First-principles data

ZrTi3Co2Ge2 in No. 6 | PET-OMat-S (machine-learned potential) (remark: doubtful: the cell and its end members may not have kept one structure) | energy of mixing from Zr2CoGe and Ti2CoGe in the Pmc21 structure: -2.142 meV/atom